Computed values

1. free-standing (111) slab of cubic (Fm-3m) ZrO2 with 5 cation layers, 2 O replaced by NH on each surface per 45 Å² cell: r²SCAN+rVV10 (remark: not checked against measurements; the film left that phase as it relaxed, and what it became depends on the search) mean bond length of NH bound to 3 cations (at the surface) 2.33 Å, mean Bader charge of NH bound to 3 cations (at the surface) -1.24 e, mean bond length of O bound to 3 cations (at the surface) 2.19 Å, mean Bader charge of O bound to 3 cations (at the surface) -1.35 e, mean bond length of O bound to 4 cations (at the surface) 2.21 Å, mean Bader charge of O bound to 4 cations (at the surface) -1.35 e